Relaxed structures from a DFT study of As on Al's site at the Al core of the 30° Shockley partial in AlAs (F-43m)

They can include metastable forms and reference structures, such as a clean host or a free molecule. Learned potentials proposed many of the starting structures, and made any amorphous part.

The defect in the perfect supercell (Al287As289), relaxed in r2SCAN:
576
Lattice="20.8685 -19.675 0 20.8685 19.675 0 0 0 16.0646" pbc="T T T"
Al 20.865 -19.672 0
As 20.868 -17.213 0
Al 23.185 -16.396 0.001
As 16.233 -13.93 0
As 23.187 -13.936 0.001
Al 18.551 -13.113 0
Al 25.505 -13.117 0.001
As 11.594 -10.653 0
As 18.552 -10.654 0
As 25.506 -10.656 0.001
Al 13.913 -9.835 0
Al 20.871 -9.836 0
Al 27.825 -9.841 0.001
As 13.913 -7.377 0
As 20.875 -7.377 -0.001
Al 9.273 -6.558 0
Al 16.233 -6.559 0
Al 23.193 -6.556 -0.001
Al 30.154 -6.503 0.046
As 9.273 -4.1 0
As 16.233 -4.1 0
As 23.192 -4.098 0
As 30.177 -4.062 -0.001
Al 4.634 -3.28 0
Al 11.593 -3.283 0
Al 18.553 -3.282 0
Al 25.511 -3.276 0
As 4.634 -0.822 0
As 11.593 -0.824 0
As 18.552 -0.823 0
As 25.51 -0.817 0
As 32.462 -0.805 0.001
As 39.416 -0.811 -0.002
Al 6.953 -0.005 0
Al 13.912 -0.006 0
Al 20.871 -0.001 0
As 6.952 2.453 0
As 13.913 2.453 0
As 20.87 2.458 0
As 27.826 2.463 0
As 34.782 2.473 0.001
Al 9.272 3.267 0.001
Al 16.233 3.267 0.001
Al 23.189 3.279 0
Al 30.145 3.286 0.001
Al 37.099 3.286 -0.001
As 9.27 5.725 0.001
As 16.235 5.725 0.003
As 23.187 5.739 0
As 30.143 5.745 0.001
Al 11.589 6.535 0.006
Al 18.551 6.553 0.001
Al 25.506 6.56 0
Al 32.462 6.563 0
As 11.585 8.994 0.013
As 18.553 9.014 0.003
As 25.505 9.019 0
Al 13.928 9.774 0.027
Al 20.871 9.838 0.001
Al 27.824 9.839 0
As 20.866 12.297 0.002
As 27.822 12.298 0
Al 23.185 13.118 0.001
As 23.183 15.576 0
As 13.956 12.261 0.079
Al 19.707 -16.394 2.008
As 19.709 -13.935 2.008
As 26.663 -13.939 2.009
Al 15.072 -13.113 2.008
Al 22.027 -13.116 2.009
As 15.073 -10.654 2.008
As 22.029 -10.656 2.008
As 28.98 -10.662 2.01
Al 10.434 -9.835 2.008
Al 17.392 -9.836 2.008
Al 24.347 -9.836 2.009
As 10.433 -7.376 2.009
As 17.394 -7.378 2.008
As 24.357 -7.377 2.005
As 31.297 -7.388 2.021
Al 12.753 -6.559 2.008
Al 19.713 -6.559 2.007
Al 26.676 -6.554 2.003
Al 33.577 -6.502 2.028
As 5.793 -4.099 2.008
As 12.753 -4.1 2.008
As 19.713 -4.101 2.007
As 26.676 -4.096 2.005
As 33.606 -4.061 1.982
Al 8.113 -3.281 2.008
Al 15.073 -3.283 2.008
Al 22.031 -3.279 2.008
Al 28.996 -3.268 2.001
Al 35.936 -3.278 2.003
As 1.156 -0.82 2.008
As 8.113 -0.823 2.009
As 15.073 -0.824 2.008
As 22.031 -0.82 2.008
As 28.987 -0.811 2.009
As 35.936 -0.815 2.003
Al 3.474 -0.002 2.008
Al 10.433 -0.007 2.009
Al 17.393 -0.006 2.009
Al 24.35 0.001 2.007
Al 31.307 0.008 2.003
Al 38.253 0.003 2.006
As 3.476 2.458 2.008
As 10.433 2.452 2.01
As 17.393 2.452 2.01
As 24.348 2.46 2.008
As 31.302 2.468 2.01
As 38.257 2.463 2.008
Al 5.794 3.276 2.008
Al 12.753 3.266 2.01
Al 19.711 3.276 2.009
Al 26.667 3.281 2.007
Al 33.621 3.286 2.008
As 12.754 5.724 2.013
As 19.71 5.736 2.01
As 26.665 5.741 2.008
As 33.621 5.745 2.009
Al 15.078 6.528 2.019
Al 8.113 6.552 2.009
Al 22.029 6.558 2.009
Al 28.984 6.563 2.008
As 15.086 8.98 2.034
As 22.027 9.018 2.009
As 28.983 9.022 2.009
Al 10.43 9.822 2.015
Al 17.391 9.835 2.008
Al 24.346 9.839 2.009
As 17.369 12.298 1.996
As 24.343 12.298 2.009
Al 19.697 13.121 2.004
Al 26.662 13.117 2.009
As 19.699 15.579 2.003
Al 22.02 16.396 2.007
Al 20.865 -19.674 4.016
As 20.867 -17.215 4.016
Al 23.185 -16.396 4.016
As 16.231 -13.934 4.016
As 23.187 -13.937 4.016
Al 18.549 -13.116 4.016
Al 25.505 -13.118 4.017
As 11.593 -10.653 4.016
As 18.551 -10.656 4.016
As 25.505 -10.658 4.017
Al 13.913 -9.836 4.016
Al 20.869 -9.837 4.016
Al 27.822 -9.837 4.018
As 13.914 -7.377 4.016
As 20.874 -7.378 4.015
As 27.825 -7.378 4.016
Al 9.273 -6.558 4.017
Al 16.234 -6.56 4.016
Al 23.193 -6.557 4.014
Al 30.138 -6.548 4.026
As 9.273 -4.099 4.017
As 16.234 -4.101 4.016
As 23.193 -4.098 4.015
As 30.146 -4.092 4.015
As 37.095 -4.092 4.015
Al 4.633 -3.279 4.016
Al 11.593 -3.283 4.017
Al 18.553 -3.284 4.016
Al 25.512 -3.278 4.013
Al 32.465 -3.269 4.008
As 4.635 -0.82 4.016
As 11.593 -0.824 4.017
As 18.554 -0.825 4.015
As 25.509 -0.819 4.016
As 32.461 -0.811 4.016
As 39.415 -0.817 4.015
Al 6.954 -0.002 4.016
Al 13.913 -0.007 4.017
Al 20.872 -0.002 4.016
Al 27.827 0.004 4.016
Al 34.781 0.003 4.013
As 6.955 2.457 4.016
As 13.914 2.451 4.018
As 20.871 2.458 4.016
As 27.825 2.464 4.017
As 34.78 2.463 4.016
Al 9.274 3.274 4.016
Al 16.235 3.266 4.02
Al 23.189 3.279 4.016
Al 30.144 3.286 4.016
Al 37.098 3.282 4.016
As 9.274 5.735 4.016
As 16.237 5.723 4.026
As 23.188 5.739 4.016
As 30.142 5.745 4.017
Al 11.593 6.551 4.017
Al 18.551 6.557 4.017
Al 25.506 6.56 4.016
Al 32.462 6.562 4.017
As 11.594 9.012 4.02
As 18.55 9.019 4.017
As 25.505 9.02 4.016
Al 13.91 9.835 4.016
Al 20.868 9.839 4.017
Al 27.824 9.84 4.016
As 13.908 12.299 4.001
As 20.857 12.299 4.014
As 27.821 12.299 4.017
Al 16.226 13.127 4.014
Al 23.179 13.118 4.015
As 23.181 15.577 4.015
Al 18.546 16.399 4.015
Al 19.707 -16.395 6.024
As 19.709 -13.936 6.024
As 26.665 -13.938 6.024
Al 15.071 -13.115 6.024
Al 22.027 -13.117 6.024
As 15.072 -10.655 6.024
As 22.028 -10.658 6.024
As 28.983 -10.659 6.024
Al 10.434 -9.835 6.024
Al 17.391 -9.837 6.024
Al 24.346 -9.837 6.024
As 10.434 -7.376 6.024
As 17.395 -7.378 6.024
As 24.348 -7.378 6.024
As 31.305 -7.378 6.024
Al 12.753 -6.559 6.024
Al 19.715 -6.56 6.024
Al 26.665 -6.555 6.024
Al 33.622 -6.551 6.024
As 5.792 -4.098 6.024
As 12.754 -4.101 6.024
As 19.714 -4.101 6.024
As 26.669 -4.097 6.024
As 33.618 -4.093 6.024
Al 8.112 -3.28 6.024
Al 15.073 -3.284 6.024
Al 22.033 -3.28 6.024
Al 28.987 -3.274 6.024
Al 35.937 -3.274 6.024
As 1.156 -0.819 6.024
As 8.114 -0.821 6.024
As 15.074 -0.825 6.024
As 22.031 -0.821 6.024
As 28.985 -0.815 6.024
As 35.937 -0.815 6.024
Al 3.475 -0.001 6.024
Al 10.433 -0.004 6.024
Al 17.395 -0.01 6.024
Al 24.35 -0.001 6.024
Al 31.304 0.007 6.024
Al 38.256 0.002 6.024
As 17.397 2.447 6.024
As 3.477 2.459 6.024
As 10.434 2.456 6.024
As 24.348 2.459 6.024
As 31.302 2.466 6.024
As 38.257 2.461 6.024
Al 5.795 3.277 6.024
Al 12.754 3.273 6.024
Al 19.712 3.277 6.024
Al 26.666 3.282 6.024
Al 33.621 3.282 6.024
As 12.754 5.733 6.024
As 19.711 5.738 6.024
As 26.665 5.742 6.024
As 33.621 5.742 6.024
Al 8.114 6.555 6.024
Al 15.071 6.555 6.024
Al 22.029 6.559 6.024
Al 28.983 6.563 6.024
As 15.07 9.019 6.024
As 22.027 9.019 6.024
As 28.983 9.022 6.024
Al 10.432 9.837 6.024
Al 17.389 9.84 6.024
Al 24.346 9.839 6.024
As 17.381 12.299 6.024
As 24.338 12.299 6.024
Al 19.701 13.12 6.024
Al 26.659 13.118 6.024
As 19.704 15.579 6.024
Al 22.023 16.397 6.024
Al 20.865 -19.674 8.033
As 20.867 -17.215 8.032
Al 23.185 -16.396 8.032
As 16.231 -13.934 8.032
As 23.187 -13.937 8.032
Al 18.549 -13.116 8.032
Al 25.505 -13.118 8.032
As 11.593 -10.653 8.032
As 18.551 -10.656 8.032
As 25.505 -10.658 8.032
Al 13.913 -9.836 8.032
Al 20.869 -9.837 8.032
Al 27.822 -9.837 8.03
As 13.914 -7.377 8.032
As 20.874 -7.378 8.034
As 27.825 -7.378 8.032
Al 9.273 -6.558 8.032
Al 16.234 -6.56 8.032
Al 23.193 -6.557 8.035
Al 30.139 -6.548 8.023
As 9.273 -4.099 8.032
As 16.234 -4.101 8.032
As 23.193 -4.098 8.034
As 30.146 -4.092 8.033
As 37.095 -4.092 8.034
Al 4.633 -3.279 8.033
Al 11.593 -3.283 8.032
Al 18.553 -3.284 8.032
Al 25.512 -3.278 8.035
Al 32.465 -3.269 8.04
As 4.635 -0.82 8.032
As 11.593 -0.824 8.031
As 18.554 -0.825 8.033
As 25.509 -0.819 8.033
As 32.461 -0.811 8.032
As 39.415 -0.817 8.034
Al 6.954 -0.002 8.032
Al 13.913 -0.007 8.031
Al 20.872 -0.002 8.032
Al 27.827 0.004 8.033
Al 34.781 0.003 8.036
As 6.955 2.457 8.032
As 13.914 2.451 8.03
As 20.871 2.458 8.032
As 27.825 2.464 8.032
As 34.78 2.463 8.033
Al 9.274 3.274 8.032
Al 16.235 3.266 8.028
Al 23.189 3.279 8.032
Al 30.144 3.286 8.032
Al 37.098 3.282 8.033
As 9.274 5.735 8.032
As 16.237 5.723 8.023
As 23.188 5.739 8.032
As 30.142 5.745 8.031
Al 11.593 6.551 8.031
Al 18.551 6.557 8.032
Al 25.506 6.56 8.032
Al 32.462 6.562 8.032
As 11.594 9.012 8.028
As 18.55 9.019 8.031
As 25.505 9.02 8.032
Al 13.91 9.835 8.033
Al 20.868 9.839 8.032
Al 27.824 9.84 8.032
As 13.908 12.299 8.047
As 20.857 12.299 8.035
As 27.821 12.299 8.031
Al 16.226 13.127 8.035
Al 23.179 13.118 8.034
As 23.181 15.577 8.033
Al 18.546 16.399 8.033
Al 19.707 -16.394 10.04
As 19.709 -13.935 10.04
As 26.663 -13.939 10.04
Al 15.072 -13.113 10.04
Al 22.027 -13.116 10.04
As 15.073 -10.654 10.04
As 22.029 -10.656 10.04
As 28.98 -10.662 10.038
Al 10.434 -9.835 10.04
Al 17.392 -9.836 10.04
Al 24.347 -9.836 10.04
As 10.433 -7.376 10.04
As 17.394 -7.378 10.041
As 24.357 -7.377 10.044
As 31.297 -7.388 10.027
Al 12.753 -6.559 10.04
Al 19.713 -6.559 10.041
Al 26.676 -6.554 10.045
Al 33.577 -6.502 10.021
As 5.793 -4.099 10.04
As 12.753 -4.1 10.04
As 19.713 -4.101 10.041
As 26.677 -4.096 10.043
Al 8.113 -3.281 10.04
Al 15.073 -3.283 10.04
Al 22.031 -3.279 10.041
Al 28.996 -3.268 10.047
Al 35.936 -3.278 10.046
As 1.156 -0.82 10.041
As 8.113 -0.823 10.04
As 15.073 -0.824 10.04
As 22.031 -0.82 10.041
As 28.987 -0.811 10.039
As 35.936 -0.815 10.046
Al 3.474 -0.002 10.04
Al 10.433 -0.007 10.039
Al 17.393 -0.006 10.04
Al 24.35 0.001 10.041
Al 31.307 0.008 10.046
Al 38.253 0.003 10.042
As 3.476 2.458 10.04
As 10.433 2.452 10.039
As 17.393 2.452 10.039
As 24.348 2.46 10.04
As 31.302 2.468 10.038
As 38.257 2.463 10.041
Al 5.794 3.276 10.04
Al 12.753 3.266 10.038
Al 19.711 3.276 10.04
Al 26.667 3.281 10.041
Al 33.621 3.286 10.04
As 12.754 5.724 10.036
As 19.71 5.736 10.039
As 26.665 5.741 10.04
As 33.621 5.745 10.039
Al 15.078 6.528 10.029
Al 8.113 6.552 10.04
Al 22.029 6.558 10.04
Al 28.984 6.563 10.04
As 15.086 8.98 10.014
As 22.027 9.018 10.039
As 28.983 9.022 10.04
Al 10.43 9.822 10.033
Al 17.39 9.835 10.041
Al 24.346 9.839 10.04
As 24.343 12.298 10.039
Al 19.697 13.121 10.044
Al 26.662 13.117 10.04
As 19.699 15.579 10.046
Al 22.02 16.396 10.042
As 33.606 -4.061 10.066
As 17.369 12.298 10.052
Al 20.865 -19.672 12.048
As 20.868 -17.213 12.048
Al 23.185 -16.395 12.048
As 16.233 -13.93 12.048
As 23.187 -13.936 12.048
Al 18.551 -13.113 12.048
Al 25.505 -13.117 12.047
As 11.594 -10.653 12.048
As 18.552 -10.654 12.048
As 25.506 -10.656 12.047
Al 13.913 -9.835 12.048
Al 20.871 -9.836 12.049
Al 27.825 -9.841 12.047
As 13.913 -7.377 12.048
As 20.875 -7.377 12.049
Al 9.273 -6.558 12.048
Al 16.233 -6.559 12.048
Al 23.193 -6.556 12.05
Al 30.154 -6.503 12.002
As 9.273 -4.1 12.048
As 16.233 -4.1 12.048
As 23.192 -4.098 12.049
As 30.177 -4.062 12.05
Al 4.633 -3.28 12.048
Al 11.593 -3.283 12.048
Al 18.553 -3.282 12.048
Al 25.511 -3.276 12.048
As 4.634 -0.822 12.048
As 11.593 -0.824 12.048
As 18.552 -0.823 12.048
As 25.51 -0.817 12.049
As 32.462 -0.805 12.047
As 39.416 -0.811 12.05
Al 6.953 -0.005 12.048
Al 13.912 -0.006 12.048
Al 20.871 -0.001 12.048
As 6.952 2.453 12.048
As 13.913 2.452 12.048
As 20.87 2.458 12.048
As 27.826 2.463 12.048
As 34.782 2.473 12.047
Al 9.272 3.267 12.047
Al 16.233 3.267 12.047
Al 23.189 3.279 12.048
Al 30.145 3.286 12.048
Al 37.099 3.286 12.049
As 9.27 5.725 12.047
As 16.235 5.725 12.045
As 23.187 5.739 12.048
As 30.143 5.745 12.048
Al 11.589 6.535 12.042
Al 18.551 6.553 12.047
Al 25.506 6.56 12.048
Al 32.462 6.563 12.048
As 11.585 8.994 12.035
As 18.553 9.014 12.045
As 25.505 9.019 12.048
Al 13.927 9.774 12.022
Al 20.871 9.838 12.048
Al 27.824 9.839 12.048
As 13.956 12.261 11.969
As 20.866 12.297 12.046
As 27.822 12.298 12.048
Al 23.185 13.118 12.047
As 23.183 15.576 12.048
As 27.848 -7.377 12.058
As 37.08 -4.062 12.075
Al 27.831 0.003 12.051
Al 34.776 0.014 12.057
Al 16.265 13.172 12.079
Al 18.536 16.406 12.053
Al 32.529 -3.269 12.161
Al 19.709 -16.391 14.056
As 26.653 -13.951 14.056
As 19.711 -13.932 14.056
Al 15.072 -13.112 14.056
Al 22.029 -13.114 14.056
As 15.073 -10.653 14.056
As 22.031 -10.655 14.056
As 28.953 -10.695 14.056
Al 10.434 -9.835 14.056
Al 17.392 -9.836 14.056
Al 24.349 -9.835 14.056
As 10.433 -7.376 14.056
As 17.394 -7.377 14.056
As 24.357 -7.376 14.056
As 31.214 -7.415 14.056
Al 12.753 -6.559 14.056
Al 19.713 -6.558 14.056
Al 26.674 -6.549 14.056
As 33.621 -4.284 14.056
As 5.794 -4.099 14.056
As 12.753 -4.1 14.056
As 19.713 -4.1 14.056
As 26.671 -4.093 14.056
Al 8.113 -3.282 14.056
Al 15.073 -3.283 14.056
Al 22.032 -3.279 14.056
Al 28.993 -3.278 14.056
Al 35.808 -3.269 14.056
As 1.155 -0.82 14.056
As 8.114 -0.823 14.056
As 15.073 -0.824 14.056
As 22.031 -0.819 14.056
As 28.993 -0.816 14.056
As 35.941 -0.805 14.056
Al 3.473 -0.004 14.056
Al 10.433 -0.006 14.056
Al 17.393 -0.006 14.056
Al 24.35 0.001 14.056
Al 31.314 0.013 14.056
Al 38.251 0.008 14.056
As 3.472 2.454 14.056
As 10.433 2.453 14.056
As 17.393 2.452 14.056
As 24.348 2.46 14.056
As 31.302 2.473 14.056
As 38.261 2.468 14.056
Al 5.789 3.267 14.056
Al 12.753 3.271 14.056
Al 19.711 3.276 14.056
Al 26.668 3.281 14.056
Al 33.622 3.288 14.056
As 12.753 5.731 14.056
As 19.709 5.736 14.056
As 26.665 5.741 14.056
As 33.622 5.747 14.056
Al 8.102 6.528 14.056
Al 15.079 6.535 14.056
Al 22.029 6.557 14.056
Al 28.984 6.562 14.056
As 15.087 8.994 14.056
As 22.027 9.018 14.056
As 28.983 9.021 14.056
Al 10.402 9.773 14.056
Al 17.398 9.822 14.056
Al 24.346 9.838 14.056
As 12.754 11.751 14.056
As 17.402 12.287 14.056
As 24.343 12.298 14.056
Al 19.719 13.125 14.056
Al 26.662 13.117 14.056
As 19.704 15.581 14.056
Al 22.023 16.397 14.056
As 37.08 -4.062 16.038
Al 32.529 -3.269 15.952
Al 16.265 13.172 16.034
As 27.848 -7.377 16.055
Al 27.831 0.003 16.062
Al 34.776 0.014 16.056
Al 18.536 16.406 16.06
